## monoclinic HfO₂, tin-nitrogen pair (SnHf–NO)
HSE06 hybrid DFT results
remark: the host may rearrange around N_O–Sn_Hf(+5)
(4+/5+) defect level above the top of the valence band: 0.41 eV
(4+/5+) defect level below the bottom of the conduction band: 5.28 eV

## beta-BiNbO₄, interstitial oxygen (Oᵢ)
HSE06 hybrid DFT results
remark: further charges may be stable
(2-/0) defect level above the top of the valence band: 1.38 eV
(2-/0) defect level below the bottom of the conduction band: 2.47 eV

## Ti2Ir2BiAs in Pm, Bi vacancy, site 1a at 0.49 0 0.01
r2SCAN with HSE06 band edges results
(3-/2-) defect level above the top of the valence band: 0.92 eV
(3-/2-) defect level below the bottom of the conduction band: 0.33 eV

## AgCdInSe₃ in Cm, tin dopant on an indium site (SnIn)
r2SCAN+rVV10 with HSE06 band edges results
(0/+) defect level above the top of the valence band: 0.73 eV
(0/+) defect level below the bottom of the conduction band: 0.01 eV

## Mg₂ZnSe₂S in Cmc2₁, sulfur vacancy (VS)
r2SCAN with HSE06 band edges results
(0/2+) defect level above the top of the valence band: 1.73 eV
(0/2+) defect level below the bottom of the conduction band: 1.81 eV
(-/0) defect level above the top of the valence band: 3.35 eV
(-/0) defect level below the bottom of the conduction band: 0.19 eV

## Ba3SrO4 in Cmmm, Ba on Sr's site
DD-RSH-CAM results
(0/+) defect level above the top of the valence band: 0.92 eV
(0/+) defect level below the bottom of the conduction band: 3.80 eV

## AgGaTe₂ in I-42d, interstitial hydrogen (Hᵢ)
r2SCAN+rVV10 with HSE06 band edges results
(-/+) defect level above the top of the valence band: 0.65 eV
(-/+) defect level below the bottom of the conduction band: 0.60 eV

## AlWO₄ in C2/m, nitrogen dopant on an oxygen site (NO), Wyckoff position 4i (0.39, 0, 0.22)
r2SCAN with HSE06 band edges results
(0/+) defect level above the top of the valence band: 1.34 eV
(0/+) defect level below the bottom of the conduction band: 1.00 eV
(-/0) defect level above the top of the valence band: 1.51 eV
(-/0) defect level below the bottom of the conduction band: 0.83 eV